Simulation summary

* monoclinic hafnia (space group P21/c), native Hf interstitial, net spin 1 μB at charge +1 and 0 μB at charge 0, in a metastable form at charge 0: HISS mass-weighted displacement ΔQ between the charge states (+1/0) 2.60 amu^½ Å, largest displacement of an atom between the charge states (+1/0) 0.15 Å
* α-quartz silicon dioxide (space group P3221), pair made of a native O interstitial and interstitial H, net spin 1 μB at charge 0 and 0 μB at charge -1, in a metastable form at charge -1: HSE06 mass-weighted displacement ΔQ between the charge states (0/-1) 3.21 amu^½ Å, largest displacement of an atom between the charge states (0/-1) 0.55 Å
* gallium(III) arsenide (GaAs), substitutional vanadium impurity at the Ga site, net spin 2 μB at charge 0 and 3 μB at charge -1: r2SCAN (remark: one charge would lose its carrier to a band) mass-weighted displacement ΔQ between the charge states (0/-1) 2.56 amu^½ Å, largest displacement of an atom between the charge states (0/-1) 0.18 Å
* zinc-blende InP (space group F-43m), Si on P's site, net spin 1 μB at charge 0 and 0 μB at charge -1: HISS mass-weighted displacement ΔQ between the charge states (0/-1) 2.43 amu^½ Å, largest displacement of an atom between the charge states (0/-1) 0.13 Å
* O vacancy near the interface of Hf0.5Zr0.5O2/SiO2 on Si(001), 1.7 Å into the amorphous SiO2 from interface 3, the second interface of SiO2 with Hf0.5Zr0.5O2, at a site bonded to 2 Si: HSE06 (remark: one site in one model; a metastable level; not converged with the cell's size; this method missed its lab check; includes rebonding) mass-weighted displacement ΔQ between the charge states (+2/+1) 7.7 amu^½ Å
* bixbyite In2O3 (space group Ia-3), Cr on In's site, on the In site with 6 O neighbours at a mean 2.19 Å, net spin 2 μB at charge +1 and 3 μB at charge 0, in a metastable form at charge 0: HISS mass-weighted displacement ΔQ between the charge states (+1/0) 1.98 amu^½ Å, largest displacement of an atom between the charge states (+1/0) 0.20 Å
* interstitial H near the interface of Al2O3 on As-terminated In0.5Ga0.5As(001), 1.2 Å into the In0.5Ga0.5As from interface 2, the lower As-terminated (001) face of In0.5Ga0.5As against Al2O3, bonded to 1 As at charge +1, bonded to 1 As at charge -1: HSE06 (remark: one site in one model; one charge is only metastable; this method missed its lab check; includes rebonding) mass-weighted displacement ΔQ between the charge states (+1/0) 13.9 amu^½ Å
* IGZO (InGaZnO4) (space group P2/m), pair made of an O vacancy defect and a substitutional N impurity at the O site, with its cations ordered, on the O site with 2 Ga + 2 Zn neighbours at a mean 2.03 Å and the O site with 3 In + 1 Zn neighbours at a mean 2.12 Å, net spin 1 μB at charge +2 and 0 μB at charge +1, in a metastable form at charge +1: HSE06 (remark: the pair isn't bound at some charges) mass-weighted displacement ΔQ between the charge states (+2/+1) 4.36 amu^½ Å, largest displacement of an atom between the charge states (+2/+1) 0.27 Å
* corundum (aluminum oxide), substitutional Rh impurity at the Al site, net spin 0 μB at charge 0 and 1 μB at charge -1: HSE06 mass-weighted displacement ΔQ between the charge states (0/-1) 1.53 amu^½ Å, largest displacement of an atom between the charge states (0/-1) 0.19 Å
* aluminum nitride (AlN), substitutional Ge impurity at the N site, net spin 3 μB at charge +2 and 2 μB at charge +1: r2SCAN mass-weighted displacement ΔQ between the charge states (+2/+1) 1.79 amu^½ Å, largest displacement of an atom between the charge states (+2/+1) 0.16 Å
* O interstitial near the amorphous Al2O3/amorphous InGa3Zn2O8 interface, 0.9 Å into the amorphous InGa3Zn2O8 from interface 2, bonded to 1 Al + 1 In + 1 O at charge +2, bonded to 1 Ga + 1 In + 1 Zn at charge -2: HSE06 (remark: one site in one model; the glass itself may hold the carrier; not converged with the cell's size; this method missed its lab check; includes rebonding) mass-weighted displacement ΔQ between the charge states (+2/0) 15.2 amu^½ Å
* magnesia (MgO), substitutional P impurity at the O site, net spin 0 μB at charge +3 and 1 μB at charge +2: HISS (remark: it has rearranged away from the named sites; one charge is never the lowest (negative U)) mass-weighted displacement ΔQ between the charge states (+3/+2) 9.06 amu^½ Å, largest displacement of an atom between the charge states (+3/+2) 1.14 Å
* 4H-silicon carbide, substitutional B impurity at the Si site, on the hexagonal site of Si, net spin 1 μB at charge 0 and 0 μB at charge -1: DD-r2SCAN mass-weighted displacement ΔQ between the charge states (0/-1) 1.91 amu^½ Å, largest displacement of an atom between the charge states (0/-1) 0.38 Å
* germanium dangling bond back-bonded to three germanium atoms near the interface of Al2O3 with Ge(001), 0.3 Å into the Ge from interface 1, the upper (001) face of Ge against Al2O3: HSE06 (remark: one site in one model; one charge is only metastable; includes a wider rearrangement of the stack; this method failed its lab check on Si and SiC; includes rebonding) mass-weighted displacement ΔQ between the charge states (+1/-1) 13.8 amu^½ Å
* silicon (Si), pair made of a lattice vacancy and a lattice vacancy, net spin 1 μB at charge +1 and 0 μB at charge 0: DD-r2SCAN (remark: may be a broken-symmetry spin state) mass-weighted displacement ΔQ between the charge states (+1/0) 1.50 amu^½ Å, largest displacement of an atom between the charge states (+1/0) 0.11 Å
* gallium(III) nitride (GaN), interstitial Rh, net spin 2 μB at charge +1 and 1 μB at charge 0: HSE06 mass-weighted displacement ΔQ between the charge states (+1/0) 11.22 amu^½ Å, largest displacement of an atom between the charge states (+1/0) 0.92 Å
* interstitial H near the interface of amorphous Al2O3 on amorphous InGaZn4O7, 1.2 Å into the amorphous InGaZn4O7 from interface 1, bonded to 1 O at charge +1, bonded to 1 In at charge -1: HSE06 (remark: one site in one model; a metastable level; the glass itself may hold the carrier; this method missed its lab check; includes rebonding) mass-weighted displacement ΔQ between the charge states (0/-1) 14.2 amu^½ Å
* zircon-type hafnium orthosilicate, substitutional P impurity at the Si site, net spin 0 μB at charge +1 and 1 μB at charge 0: HSE06 (remark: one charge is never the lowest (negative U)) mass-weighted displacement ΔQ between the charge states (+1/0) 3.56 amu^½ Å, largest displacement of an atom between the charge states (+1/0) 0.38 Å
* beta-silicon nitride, substitutional Mn impurity at the Si site, net spin 2 μB at charge +1 and 3 μB at charge 0: HISS mass-weighted displacement ΔQ between the charge states (+1/0) 1.10 amu^½ Å, largest displacement of an atom between the charge states (+1/0) 0.11 Å
* zinc-blende GaP (space group F-43m), Tc on Ga's site, net spin 0 μB at charge 0 and 1 μB at charge -1: DD-r2SCAN mass-weighted displacement ΔQ between the charge states (0/-1) 1.92 amu^½ Å, largest displacement of an atom between the charge states (0/-1) 0.14 Å
* an O vacancy near the interface of amorphous SiO2 on amorphous InGaZnO4, 3.2 Å into the amorphous SiO2 from interface 1, at a site bonded to 2 Si: HSE06 (remark: one site in one model; one charge is only metastable; includes a wider rearrangement of the stack; not converged with the cell's size; this method missed its lab check; includes rebonding) mass-weighted displacement ΔQ between the charge states (+2/0) 27.9 amu^½ Å
* monoclinic zirconium dioxide, substitutional Ge impurity at the Zr site, net spin 1 μB at charge -1 and 0 μB at charge -2: r2SCAN (remark: one charge is never the lowest (negative U)) mass-weighted displacement ΔQ between the charge states (-1/-2) 1.80 amu^½ Å, largest displacement of an atom between the charge states (-1/-2) 0.15 Å
* C (space group Fd-3m), Al on C's site, net spin 2 μB at charge +1 and 1 μB at charge 0: HSE06 mass-weighted displacement ΔQ between the charge states (+1/0) 0.41 amu^½ Å, largest displacement of an atom between the charge states (+1/0) 0.04 Å
* Si2N2O/Si(001) interface with a nearby oxygen vacancy, 2.8 Å into the amorphous Si2N2O from interface 2, at a site bonded to 2 Si: HSE06 (remark: one site in one model; this method missed its lab check; includes rebonding) mass-weighted displacement ΔQ between the charge states (+2/0) 13.6 amu^½ Å